Pd$_4$Bi$_3$ in I4/mmm was studied in GGA-PBEsol, where its C$_{33}$ equals 162.7 GPa, its C$_{44}$ equals 26.60 GPa, its polycrystalline Poisson's ratio ν (Hill average) equals 0.396, its longitudinal sound velocity v$_l$ (polycrystalline) equals 3.476 km/s, its polycrystalline transverse sound velocity equals 1.441 km/s and its Debye temperature from elastic constants equals 180.2 K.
ScHfCu in P4/nmm was studied in N12, where its C$_{33}$ equals 135.8 GPa, its C$_{44}$ equals 49.87 GPa, its polycrystalline Poisson's ratio ν (Hill average) equals 0.300, its longitudinal sound velocity v$_l$ (polycrystalline) equals 4.221 km/s, its polycrystalline transverse sound velocity equals 2.258 km/s and its Debye temperature from elastic constants equals 282.7 K.